DFT results

r²SCAN gives Cs3Nd2DyO6 [C2/m] a conduction-band effective mass of 0.50 m0.
r²SCAN gives KNaBeF$_{4}$ [P2$_{1}$/m] a n(K 3p) per atom summed over filled states of 6.0, a centre of gravity of the occupied K 3p states with respect to the top of the valence band of -9.25 eV, a n(F 2p) per atom summed over filled states of 5.7 and a centre of gravity of the occupied F 2p states with respect to the top of the valence band of -1.23 eV.
r²SCAN gives Ta$_{5}$Ru$_{6}$Sb [Immm] a perceptual lightness L* of 79, a redness (a*) of 0.00, a CIELAB b* of 0.00 and a C* value in CIELAB color space of 0.00.
r²SCAN gives Na5Ho4Si4O16F [I-4] a rigidity modulus of 57.2 GPa, a Young's modulus E of 148 GPa, a ν of 0.30, a density of 5.43 g/cc, a B of 121 GPa and a universal anisotropic index of 0.13.